Computed values

Task: estimate the GGA-PBE result for a neutral Nb-on-Si antisite (site 2 of 4) in Ta3NbSi4C8 (space group P3m1) (48-atom cell).
Answer: mean density of states in a window of roughly ±0.4 eV centred on EF 0.224 states/eV per atom

Task: estimate the optB88-vdW result for Ge3Sn (space group P-4m2).
Answer: mean density of states in a window of roughly ±0.4 eV centred on EF 0.059 states/eV per atom

Q: What does GGA-PBEsol give for Sc_Hf (3-fold site) in Hf2S2SeTe (space group P3m1, no. 156) (25% Sc) (remark: doubtful: the average over energy may be far from the value at the Fermi level itself, and can even change the other way)?
A: The mean density of states in a window of roughly ±0.4 eV centred on EF is 0.174 states/eV per atom.

Q: What does r²SCAN+rVV10 give for Co6NiPdSi8 (space group R3)?
A: The mean density of states in a window of roughly ±0.4 eV centred on EF is 0.343 states/eV per atom.

Task: estimate the GGA-PBEsol result for Ga_Mn in Bi2Mn2Ba2O (space group P63/mmc, no. 194) (8.33% Ga) (remark: not the ground state).
Answer: mean density of states in a window of roughly ±0.4 eV centred on EF 0.382 states/eV per atom, spin polarisation in the vicinity of the Fermi level -34.25 %, total spin moment ms of the cell 52.61 μB and maximum atom-resolved spin moment 3.509 μB

Task: estimate the GGA-PBE result for Ga2NP (space group P3m1, no. 156) (under -4.5% of biaxial strain in the (0001) plane).
Answer: mean density of states in a window of roughly ±0.4 eV centred on EF 0.102 states/eV per atom

Q: What does GGA-PBEsol give for Ta3Sn (space group Pm-3n) (remark: doubtful: the average over energy may be far from the value at the Fermi level itself, and can even change the other way)?
A: The mean density of states in a window of roughly ±0.4 eV centred on EF is 0.917 states/eV per atom.

Task: estimate the GGA-PBE result for Co2Ta4N (space group Fd-3m, no. 227).
Answer: mean density of states in a window of roughly ±0.4 eV centred on EF 0.926 states/eV per atom, spin polarisation in the vicinity of the Fermi level -13.51 % and maximum atom-resolved spin moment 0.832 μB

Q: What does GGA-PBEsol give for Pd_Ni (site 2 of 2) in Ni2PtIrSi4 (space group Pm, no. 6) (under -1% of biaxial strain in the (100) plane (on the ordered crystal's own axes), 25% Pd)?
A: The mean density of states in a window of roughly ±0.4 eV centred on EF is 0.273 states/eV per atom.

Task: estimate the GGA-PBE result for Si substituting for P in InGaPSb (space group P3m1) (under +2% of biaxial strain in the (0001) plane (on the ordered crystal's own axes), 25% Si).
Answer: mean density of states in a window of roughly ±0.4 eV centred on EF 0.206 states/eV per atom

Task: estimate the GGA-PBE result for O substituting for N (site 2 of 4) in MoWN2 (space group P3m1) (1 in 16).
Answer: mean density of states in a window of roughly ±0.4 eV centred on EF 0.445 states/eV per atom

Task: estimate the GGA-PBE result for Zr3CN (space group R3c, no. 161).
Answer: mean density of states in a window of roughly ±0.4 eV centred on EF 0.606 states/eV per atom

Task: estimate the LDA result for a neutral Mg interstitial in Mg3Cu3As4 (space group P-43m) (40-atom cell).
Answer: mean density of states in a window of roughly ±0.4 eV centred on EF 0.415 states/eV per atom

Task: estimate the GGA-PBE result for Cd_Li in AgLi2P (space group P63/mmc, no. 194) (6.25% Cd).
Answer: mean density of states in a window of roughly ±0.4 eV centred on EF 0.099 states/eV per atom

Q: What does GGA-PBE give for N_O (next to 2 Fe) in FeSr2O3Cl (space group P4/nmm, no. 129) (16.7% N)?
A: The mean density of states in a window of roughly ±0.4 eV centred on EF is 0.265 states/eV per atom, the spin polarisation in the vicinity of the Fermi level is -14.82 %, the total spin moment ms of the cell is 8.341 μB and the maximum atom-resolved spin moment is 3.595 μB.

Q: What does PBE+D3(BJ) give for I substituting for Se (next to 3 Sn) in TaSnSe4 (space group P-3m1) (1 in 16)?
A: The mean density of states in a window of roughly ±0.4 eV centred on EF is 0.428 states/eV per atom.

Task: estimate the GGA-PBE result for Sc_Ti in titanium monosilicide (TiSi) (space group Cmmm, no. 65) (1 in 16).
Answer: mean density of states in a window of roughly ±0.4 eV centred on EF 0.630 states/eV per atom

Q: What does r²SCAN give for Bi_Ru in rutile ruthenium(IV) oxide (12.5% Bi)?
A: The mean density of states in a window of roughly ±0.4 eV centred on EF is 0.574 states/eV per atom.

Q: What does GGA-PBE give for WTi2HfSi8 (space group Pm, no. 6)?
A: The mean density of states in a window of roughly ±0.4 eV centred on EF is 0.406 states/eV per atom.

Task: estimate the r²SCAN result for Al10WTa (space group P312, no. 149) (remark: doubtful).
Answer: mean density of states in a window of roughly ±0.4 eV centred on EF 0.259 states/eV per atom

Task: estimate the PBE+D3(BJ) result for a neutral Mo vacancy (next to 6 Te and 2 W) in W2Mo2SeTe7 (space group Pm) (24-atom cell).
Answer: mean density of states in a window of roughly ±0.4 eV centred on EF 0.451 states/eV per atom

Task: estimate the PW91 result for calcium diantimonide (CaSb2) (space group P21/m, no. 11).
Answer: mean density of states in a window of roughly ±0.4 eV centred on EF 0.282 states/eV per atom

Q: What does GGA-PBEsol give for Te_P in tantalum phosphide (TaP) (space group P-6m2, no. 187) (under -1.2% of biaxial strain in the (0001) plane, 25% Te)?
A: The mean density of states in a window of roughly ±0.4 eV centred on EF is 0.339 states/eV per atom.

Q: What does AM05 give for Ag_Sr^{0} in Ag2SrGe2 (space group I4/mmm, no. 139) (25-atom cell)?
A: The mean density of states in a window of roughly ±0.4 eV centred on EF is 0.355 states/eV per atom.